| Formula | Space group | System | experiment | Theory | Remark | Result |
|---|---|---|---|---|---|---|
| RhPt3Pd3 | R-3 | (0001) surface, 9.0 Å film | - | DFT-PBEsol | - | density of electronic states g(E) within roughly 0.2 eV on either side of the Fermi level 2.016 states/eV per atom |
| Cr2NbMoN4 | P3m1 | (11-20) surface, 7.0 Å film | - | DFT-PBEsol | - | surface formation energy 2.6 J m⁻² |
| CrSb3Se6S2 | C2/m | - | - | DFT-HSE06 | - | magnetic moment per atom 0.2 μB per atom |
| (010) Zn5S3Se2 surface | Imm2 | slab thickness = 9.7 Å | - | sX-LDA | - | EA 3.6 eV |
| Ba2CdTeO6 | Fm-3m | - | - | r2SCAN+D3(BJ)-ATM | - | volume 15 Å3/atom |
| Y3Fe4Ga4 | I-43m | (001) surface, 10.9 Å film | - | HSE12 | - | computed energy gap 0.0 eV |
| intermetallic Mn2FeCoAl2 | P4mm | - | - | DFT-PBEsol | - | theoretical density 6.792 g/cm^3; mean distance to the closest neighbouring atom 2.400 Å; average nearest-neighbor distance around Fe (CN = 8) 2.449 Å; average nearest-neighbor distance around Co (CN = 8) 2.425 Å |
| 2H delafossite YCuO2 | - | As substitutional on O, 1-in-16 replacement | undoped YCuO2 (phase not stated): optical gap = 3.5 eV | vdW-DF2 | - | computed width of the largest electronic gap close to EF 1.375 eV; computed energy gap between occupied and unoccupied states 0.000 eV |
| A15 Mo3Al | - | Zr substitutional on Al, 1-in-8 replacement | - | mBEEF | - | density of electronic states g(E) within roughly 0.4 eV on either side of the Fermi level 0.467 states/eV per atom |
| MgBeSi2P4 | I-4 | - | - | DFT-PBEsol | - | single-crystal elastic constant C44 59.21 GPa; highest Gamma-point phonon wavenumber of the calculated cell 524.2 cm⁻¹; Poisson's ratio (Hill) 0.274; vL (polycrystal) 7.866 km/s; transverse wave speed cT in a polycrystalline solid 4.388 km/s; Debye temperature (elastic) 548.5 K |
| TeAsCl | P3m1 | - | - | rVV10 | - | min. optical phonon freq. at Γ (imag. as negative) 96.17 cm⁻¹ |
| lanthanum oxide | R-3 | Y substitutional on La (site 2 of 3), 1-in-12 replacement | undoped La2O3 (P-3m1): band gap = 5.4 eV | vdW-DF3-opt1 | - | computed width of the largest electronic gap close to EF 3.550 eV; computed energy gap between occupied and unoccupied states 3.550 eV |
| Nb3Sb2Te5 | I-43m | Sn substitutional on Sb, 1-in-8 replacement | - | PET-OMat-S+D3(BJ) (machine-learned potential) | - | substitution energy 0.1 eV |
| intermetallic La4Pt3Zn | Pmm2 | - | - | DFT-HSE06 | - | density of electronic states g(E) within roughly 0.4 eV on either side of the Fermi level 0.659 states/eV per atom |
| monoclinic barium bismuthate | C2/m | - | - | PBEsol0 | - | computed width of the largest electronic gap close to EF 1.659 eV; computed energy gap between occupied and unoccupied states 1.659 eV |
| (100) U2SbN2 surface | I4/mmm | slab thickness = 5.7 Å | - | PBEsol+D3(BJ)-ATM | - | density of electronic states g(E) within roughly 0.2 eV on either side of the Fermi level 2.079 states/eV per atom; degree of spin polarisation around EF 84.76 %; largest atomic spin magnetic moment 1.369 μB |
| Ba4Zn2PNAs2 | Pm | - | - | DFT-r2SCAN | - | volume 29 Å3/atom |
| scandium palladium telluride Sc2Pd9Te | P4/mmm | Pt substitutional on Pd (site 4 of 4), 2.78% Pt-doped | - | DFT-HSE06 | - | density of electronic states g(E) within roughly 0.4 eV on either side of the Fermi level 0.366 states/eV per atom |
| cobalt gallium germanide Co4Ga3Ge | P4/mmm | (110) face, slab thickness = 4.0 Å | - | DFT (LDA) | doubtful: it includes the strain energy of another functional's geometry | surface formation energy 2.0 J m⁻² |
| intermetallic V2MoFe | Pmma | - | - | vdW-DF | doubtful: it includes the strain energy of another functional's geometry | ΔEf -0.1 eV/atom |
| Sr2MgIr4Sb3 | P-4m2 | neutral Mg interstitial, 30-atom cell | - | r2SCAN+SOC | - | density of electronic states g(E) within roughly 0.4 eV on either side of the Fermi level 0.435 states/eV per atom |
| Ti6Al2P | P-62m | neutral P-on-Al antisite, 54-atom cell, from the pure elements | - | SevenNet-l3i5 (machine-learned potential) | - | defect formation energy -2.6 eV |
| Nb3TeI7 | P3m1 | freestanding sheet, 2 ML | - | HSE06+D3(BJ) | - | computed energy gap 0.8 eV |
| Zn6SSe5 | Pmm2 | In substitutional on Zn (site 3 of 4), 1-in-24 replacement | - | r2SCAN+rVV10 | doubtful: it includes the strain energy of another functional's geometry | substitution energy 1.8 eV |